First-principles data

Compound  Space group  System  Functional  Remark  Formation enthalpy [eV]
C₆Hf₂MoTa₅  P1, no. 1  neutral hafnium vacancy (V_Hf) (site 1 of 2), 28-atom cell, chemical potentials of the pure elements  MACE-MPA-0 (machine-learned potential)  -  4.28
AlCu₆Mg  P6̄m2, no. 187  neutral carbon in an interstitial position (Cᵢ), 24-atom cell, chemical potentials of the pure elements  mBEEF  doubtful: it includes the strain energy of another functional's geometry  2.60
Zr2VAl3  R-3m  neutral Al vacancy, 24-atom cell, from the pure elements  DFT-HSE06  doubtful: it includes the strain energy of another functional's geometry  2.93
SrAg6Zn6  C2/m  neutral Zn vacancy (site 1 of 3), 26-atom cell, from the pure elements  optB86b-vdW  doubtful: it includes the strain energy of another functional's geometry  0.86
Au₄In  C2/m, no. 12  neutral nitrogen in an interstitial position (Nᵢ), In-rich limit, 30-atom supercell  DFT-HSE06  doubtful: it includes the strain energy of another functional's geometry  3.74
Al₃Ba₂Ge₄Mg  P4̄m2, no. 115  neutral germanium vacancy (V_Ge) (site 3 of 3), 30-atom cell, chemical potentials of the pure elements  PET-OMAD-S (machine-learned potential)  -  1.97
IrSc₄Zn₃  P4/mmm, no. 123  neutral iridium vacancy (V_Ir), 32-atom cell, chemical potentials of the pure elements  DFT-r2SCAN  -  3.03
Au₄InSb  P2/c, no. 13  neutral indium antisite on the antimony site (In_Sb), 24-atom cell, chemical potentials of the pure elements  DFT (LDA)  doubtful: it includes the strain energy of another functional's geometry  -0.53
As₂GaIn₂P  Pm, no. 6  neutral phosphorus antisite on the arsenic site (P_As) (site 1 of 4), 24-atom cell, chemical potentials of the pure elements  DFT-PBEsol  -  -0.08
Ag₃FrRb₂Sb₂  R3̄m, no. 166  neutral francium vacancy (V_Fr), 32-atom cell, chemical potentials of the pure elements  r2SCAN+D4  doubtful  2.39
Cd₄Hg₃SeTe₆  P1, no. 1  neutral tellurium vacancy (V_Te) (site 1 of 6), 28-atom cell, chemical potentials of the pure elements  PET-MAD-S 1.6 (machine-learned potential)  -  1.91
AlCrS₄Zn  Imma, no. 74  neutral aluminum antisite on the zinc site (Al_Zn), 28-atom cell, chemical potentials of the pure elements  vdW-DF-cx  doubtful: it includes the strain energy of another functional's geometry  -0.12
Mg4PdAg2  R-3m  neutral Mg-on-Pd antisite, 28-atom cell, from the pure elements  DFT-PBEsol  -  1.48
AlCuGa₄  I4/mcm, no. 140  neutral copper vacancy (V_Cu), 24-atom cell, chemical potentials of the pure elements  BEEF-vdW  doubtful: it includes the strain energy of another functional's geometry  0.24
AgBaSbSr  F4̄3m, no. 216  neutral strontium antisite on the antimony site (Sr_Sb), 32-atom cell, chemical potentials of the pure elements  DFT-r2SCAN  -  4.00
CGeSi₃  R3̄m, no. 166  neutral carbon antisite on the germanium site (C_Ge), 40-atom cell, chemical potentials of the pure elements  DFT-HSE06  doubtful: it includes the strain energy of another functional's geometry  4.90